HSE06 on r2SCAN+rVV10 geometries predicts that a free-standing (100) film of 6 cation layers cut from antipolar orthorhombic (Pbca) ZrO2 (indexed on a 10.1 × 5.3 × 5.1 Å cell, with 1 × (3 O replaced by 2 N) on each face per 27 Å² cell) (remark: not checked against measurements) has a surface energy (mean of both faces, relative to the crystal and free NH3 and H2O at 0 K) of 4.4 J/m², an energy relative to the bulk monoclinic (P21/c) phase and free NH3 and H2O at 0 K of 1292.7 meV per cation, an energy of the crystal that it was cut from relative to the bulk monoclinic (P21/c) phase of 55.1 meV per cation, an energy change from the bare film (per 3 O replaced by 2 N, taking up NH3 and giving off H2O, negative if favorable) of 4.499 eV, a magnitude of the difference between its faces' vacuum levels of 0.00 eV and a change in ionisation energy from the bare film (from the bulk band edge, mean of both faces) of -1.80 eV. scalar-relativistic LDA predicts that an isolated pair of neutral Ne and Sn atoms (lowest electronic state found, relative to the separate atoms) (remark: not checked against measurements) has an interaction energy (0.2 Å apart) of 9110.6 eV, an interaction energy (0.25 Å apart) of 5601.2 eV, an interaction energy (0.3 Å apart) of 3685.5 eV, an interaction energy (0.35 Å apart) of 2567.6 eV, an interaction energy (0.4 Å apart) of 1845.4 eV and an interaction energy (0.45 Å apart) of 1337.6 eV. HSE06 ΔSCF gives an added P atom (bonded to 3 Si at 2.29 to 2.35 Å; 0.5 Å into the Si from the interface) at a Si dangling bond (backed by three Si) with P in place of the Si (charge 0; 0.5 Å into the Si from the interface) in a stack of HfO2-covered Si(001) (remark: atoms' shifts narrowly missed their lab check; one small model of the interface) a core-level P 2p3/2 binding energy (from the valence band maximum of Si, calibrated to one measured line) of 128.33 eV. optB88-vdW//rev-vdW-DF2 predicts that the dissociation of adsorbed CH3C(CH)CH2 into adsorbed CH3C(CH)CH and H on Mo(321) (remark: the same calculation in rev-vdW-DF2 missed its lab check) has an activation barrier from the adsorbed reactant of 0.55 eV. rev-vdW-DF2 gives the dissociation of adsorbed CH3C(O)2N into adsorbed CH3C(O)O and N on Cu(111) (remark: not checked against measurements) a reaction energy (each species adsorbed separately) of -0.86 eV. rev-vdW-DF2 on r2SCAN+rVV10 geometries gives single Mg atom on freestanding pristine monolayer MoSe2 in the 1H phase (remark: not checked against measurements; the saddle is unconfirmed; assumes that the spin changes freely) a barrier to pass through the sheet from where it lands of 3.63 eV. transition-state theory on r2SCAN-D4//PBE0-D3(BJ) gives the gas-phase reaction AlH2(OEt) → AlH2(OH) + C2H4 (remark: not checked against measurements) a log10 of the high-pressure rate constant in s⁻¹ (200 °C) of -14.5, a log10 of the high-pressure rate constant in s⁻¹ (300 °C) of -9.6 and a log10 of the high-pressure rate constant in s⁻¹ (400 °C) of -6.1. r2SCAN-D4//ωB97X-D3(BJ) gives the gas-phase dissociation WO(NH2)2 → WO(NH2) + NH2 (remark: not checked against measurements) a bond dissociation energy at 0 K of 4.42 eV. ωB97X-D3(BJ) gives the gas-phase reaction MoO2Cl2 + C6H5OH → MoO(OC6H5)(OH)Cl2 (second reactant: a molecular model of a phenolic hydroxyl; surface modeled: an oxidised carbon mask, or a resist) a H-O distance (broken bond, in the product) of 4.15 Å, a H-O Mayer bond order (broken bond, in the product) of 0.00, a Mo-O distance (new bond in the product) of 1.85 Å, a Mo-O Mayer bond order (new bond in the product) of 1.00, a H-O distance (new bond in the product) of 0.96 Å and a H-O Mayer bond order (new bond in the product) of 0.94. transition-state theory on r2SCAN+rVV10 gives the reaction CF3C2H4SH → C3H4F3S* + H* (by S-H scission, opening one of the surface's Si-O bonds) on amorphous SiO2 with 4.1 OH per nm² (1.45 nm² cell, gas at 10 Pa) (remark: this method missed its lab check on sticking probabilities; a lower path may exist; one patch of a glass that a learned potential made; the product can fall back, so it assumes a further step that takes 1 s; the slab has a lower form; with estimated vibrations) a log10 of the net rate per site in s⁻¹, ignoring competing reactions (150 °C) of -10.5, a log10 of the net rate per site in s⁻¹, ignoring competing reactions (250 °C) of -9.8, a log10 of the net rate per site in s⁻¹, ignoring competing reactions (350 °C) of -10.5 and a log10 of the net rate per site in s⁻¹, ignoring competing reactions (450 °C) of -11.0. ωB97M-V//PBE0-D3(BJ) predicts that the gas-phase reaction V(NEtMe)4 + H2O → V(NEtMe)3(OH) + HNEtMe (remark: not checked against measurements) has a reaction enthalpy at 298 K of -31.1 kJ/mol, a Gibbs energy of reaction at 298 K and 1 bar of -43 kJ/mol, a Gibbs energy of reaction at 500 K and 1 bar of -52 kJ/mol and a Gibbs energy of reaction at 700 K and 1 bar of -62 kJ/mol. DFT (LDA) predicts that wurtzite CaO (relaxed to zero stress) (remark: not checked against measurements; the wurtzite cell's phonons weren't tested) has an energy relative to the rock-salt phase of 222.0 meV per formula unit. DFT-HSE06 predicts that C(O) in m-HfO2 (charge +3, spin 1/2, on the O site with 3 Hf at a mean 2.08 Å, about C1 symmetry, nucleus: Hf with 6 O at 2.02 to 2.28 Å and 1 C at 2.45 Å, 2.45 Å from the atom with the most spin) (remark: the isotropic part lacks core polarization) has an isotropic ¹⁷⁷Hf hyperfine coupling a of 60.8 MHz and an axial ¹⁷⁷Hf hyperfine coupling b (A∥ = a + 2b) of 6.84 MHz. rev-vdW-DF2 gives CH2* + O* → CH* + OH* on Ru(10-15) (remark: this method missed its lab check) an activation barrier from the separately adsorbed reactants of 1.34 eV. r2SCAN-D4//ωB97X-D3(BJ) gives the gas-phase dissociative electron attachment e⁻ + HNiPr2 → NHiPr + iPr⁻ (parent molecule: diisopropylamine) (remark: not checked against measurements) a thermochemical threshold energy at 0 K of 3.42 eV. DFT-r2SCAN predicts that H at an interstitial site in amorphous In-Ga oxide (In:Ga = 1:1 at. ratio) (q = -1, hydroxyl, r(O–Ga) = 1.94 Å, r(O–In) = 2.15 Å, r(H···O) = 2.25 Å for the next-nearest O) (remark: a learned potential made the glass; this method's wavenumbers just missed their lab check) has a harmonic O-H stretch wavenumber of 3660 cm-1, a O-H bond length of 0.970 Å and a Bader charge of H of 0.59 e. DFT-r2SCAN predicts that an O atom (bonded to 1 Ga and 2 Zn; 2.72 Å from the defect) at an O vacancy (charge +2; the missing O was bonded to 1 Ga and 2 Zn; nearest metals Zn at 2.0 Å, Ga at 2.0 Å, Zn at 2.5 Å, Zn at 3.2 Å and Ga at 3.2 Å) in gallium zinc oxide (amorphous, 1 Ga per 5 Zn) (remark: not checked against measurements; a learned potential made the glass; without the cell's charged background, about 0.2 eV higher per unit of positive charge; with the core hole its sign may differ) has an initial-state O 1s binding-energy shift (relative to its element's mean in the defect-free film) of 0.44 eV and an initial-state O 1s binding-energy shift (relative to the same atom without the defect) of 0.56 eV. ωB97M-V//r2SCAN+rVV10 gives the ligand transfer O* + CF4 → O-CF3* + F*, which hands F to a top Mo atom (originally bonded to 6 O) on bare α-MoO3(010) (1.29 nm² cell) (remark: not checked against measurements; the slab may be too thin) an activation barrier (from the adsorbed state) of 3.51 eV, a transition-state energy (relative to the separated reactants) of 3.30 eV, a reverse barrier of 2.72 eV and an overall barrier (largest rise from any state to a later one) of 3.51 eV. r2SCAN ΔSCF on r2SCAN+rVV10 geometries predicts that a C atom (in C6H13S; bonded to 2 H and 2 C; C-C 1.52 to 1.53 Å) of reacted HexSH (split into C6H13S (on W) and H (on W)) on W(110) (clean surface) (0.88 nm⁻² coverage) (remark: its lab check passed, but had no case like this; other products may be lower) has a core-level C 1s binding energy (from the Fermi level, calibrated to one measured line) of 285.17 eV. r2SCAN+rVV10//rev-vdW-DF2 gives the reaction Mo((CH3)3CN)2(N(CH3)2)(NH2)* + H* → Mo((CH3)3CN)2(NH2)* + HN(CH3)2* on Mo/N-terminated β-Mo2N(001) (remark: this method puts whole depositions too far uphill; the program warned about an electronic state) a reaction energy (each species adsorbed separately) of 0.79 eV. RPBE on r2SCAN+rVV10 geometries gives Co single atom on a free-standing 1H-WSe2 monolayer with a single O-for-Se substitution in the top Se layer (remark: not checked against measurements; assumes that the spin changes freely) a barrier to pass through the sheet from where it lands (from above) of 1.48 eV, a barrier to pass through the sheet from where it lands (from below) of 1.87 eV and a barrier to pass through the sheet from its deepest site of 1.75 eV. ωB97M-V//ωB97X-D3(BJ) gives the reaction SiBrI(g) → SiI(g) + Br(g) (remark: not checked against measurements) a bond dissociation energy at 0 K of 3.62 eV. scalar-relativistic Hartree-Fock gives the isolated neutral Ar–Cr diatomic system (lowest electronic state found, head-on collision, vs. center-of-mass energy) (remark: not checked against measurements) a distance of closest approach (at 1 eV) of 2.303 Å, a distance of closest approach (at 3 eV) of 1.937 Å, a distance of closest approach (at 10 eV) of 1.598 Å, a distance of closest approach (at 30 eV) of 1.286 Å, a distance of closest approach (at 100 eV) of 0.949 Å and a distance of closest approach (at 300 eV) of 0.709 Å. r2SCAN+rVV10 gives a (110)-cut slab of alpha-PbO2-type GeO2 (Pbcn) with 4 cationic layers and vacuum on both sides (clean slab, indexed to a 4.3 × 5.3 × 4.8 Å bulk cell) (remark: the same calculation in HSE06 missed its lab check; the k-mesh can miss a band edge) an ionisation energy (from the bulk band edge, mean of both faces) of 8.30 eV.